Calculated properties

- α-Li3N(10-10)/hexagonal Mg3BN3(10-10) junction: r2SCAN+rVV10 work of separation (WoS) 1.16 J/m², minimum interfacial distance 1.96 Å, potential step due to the interface dipole -0.291 eV
- orthorhombic FeB(001)/B2 TbMg(110) junction: r2SCAN+rVV10 work of separation (WoS) 3.49 J/m², minimum interfacial distance 2.48 Å, V_CPD 1.02 eV